First-principles data

formula	space group	system	functional	remark	mobility of electrons in the photodiode [cm²/(V s)]	mobility of holes in the photodiode [cm²/(V s)]
As$_{16}$S$_{17}$	P1, #1	-	AMSET (on r²SCAN's bands)	-	12.0	11.1
BiAuBa$_2$	Fm-3m, #225	wavelength: 850, thickness: 1500, diameter: 30, bias: 3, gap: HSE06, bands: hse06, electron mobility: 150, hole mobility: 110	a device simulation on DFT inputs	with an input set by hand	150.0	110.0
SnS$_2$	Fdd2, #43	-	AMSET (on r²SCAN's bands)	-	43.4	0.5
monoclinic ScOF	P2$_1$/c, #14	wavelength: 193, thickness: 2000, diameter: 50, bias: 3, gap: HSE06, bands: semilocal, electron mobility: 2, hole mobility: 1.5	a device simulation on DFT inputs	with an input set by hand	2.0	1.5
AlAuS$_2$	R-3m, #166	-	AMSET (on r²SCAN's bands)	-	362.9	75.7
Ag2AlBS4	I-4	-	AMSET (on r²SCAN's bands)	-	203.1	20.6
defect chalcopyrite CdIn2Te4	I-4	-	AMSET (on r²SCAN's bands)	-	426.8	71.2
Sr2SnO4	P42/ncm	-	AMSET (on r²SCAN's bands)	-	56.5	2.1